{"compound": "InGaZnO4 in a low-density amorphous state at 5.24 g/cm³", "system": "O atom (bonded to 1 In and 2 Ga; 2.85 Å from the defect) at an O vacancy holding one H (charge +1; as H on metal; the missing O was bonded to 2 Ga and 1 Zn; nearest metals Ga at 1.8 Å, Ga at 1.9 Å, Zn at 2.6 Å, Zn at 3.0 Å and Zn at 3.2 Å)", "method": "DFT-r2SCAN", "remark": "not checked against measurements; a learned potential made the glass; without the cell's charged background, about 0.2 eV higher per unit of positive charge; with the core hole its sign may differ", "initial-state O 1s binding-energy shift (relative to its element's mean in the defect-free film) [eV]": 0.48, "initial-state O 1s binding-energy shift (relative to the same atom without the defect) [eV]": 0.16}